Q: What does DFT (r2SCAN) give for the (110) surface of Cu2ZnSiTeS3 (Cm) (ending in half a plane of Zn over S, from the bulk band edges)?
A: The CBM depth below vacuum is 4.2 eV.

Q: What does DFT (r2SCAN) give for a CuK₂N₆O₁₂Sr(010) slab (Fmmm, #69) (2 O termination above SrCuN₄O₄, from the bulk band edges)?
A: The ionisation energy is 5.4 eV.

Q: What does r²SCAN with HSE06 band edges give for a S dopant on an As site in As₄FeSi₄ (P1, #1) (1a site (0.16, 0.02, 0.31), most favorable growth conditions for the defect)?
A: The defect formation energy ΔHD,q (q = +1, EF = EV) is -0.20 eV, the defect formation energy ΔHD,q (q = 0, EF = EV) is 1.51 eV and the defect formation energy ΔHD,q (q = -1, EF = EV) is 3.50 eV.

Task: estimate the DD-RSH-CAM result for a vacant O site in B₅Ca₃ClH₂Na₂O₁₈S₂ (C2/c, #15) (8f (0.22, 0.03, 0.39)) (remark: further charges may be stable).
Answer: transition level (2+/0) above Ev 4.58 eV and transition level (2+/0) below Ec 5.47 eV